Computed values

We ran r2SCAN on the (112) surface of TiTa3Si2 in Cmmm and found that its work function is 4.11 eV.